DFT results

| formula | space group | theory | remark | electron effective mass [mₑ] |
|---|---|---|---|---|
| Cd2MgSTe2 | P3m1 | PBEsol+SOC | - | 0.10 |
| ScSbSe3 | P21/m | HSE06+D3(BJ) | - | 0.66 |
| RbAuS2 | P4/mbm | r2SCAN | - | 0.66 |
| Al2GeTe | I-42d | HSE06 | doubtful | 0.33 |